[DFT (r2SCAN)] gallium monophosphide [F-43m, No. 216], full screw dislocation, Burgers vector 1/2⟨110⟩, line along ⟨110⟩, core structure: shuffle set, in the middle of a six-membered ring, dipole array with cores 19 Å apart (remark: not checked against measurements): smallest Ga-P bond distance in the core region = 2.28 Å, maximum Ga–P bond length at the dislocation core = 2.60 Å